compound & space group & system & method & remark & defect formation energy [eV] \\
\hline
HfTa2C3 & P-3m1 & neutral Ta vacancy (site 2 of 3), 48-atom cell, from the pure elements & LDA & doubtful: it includes the strain energy of another functional's geometry & 5.40 \\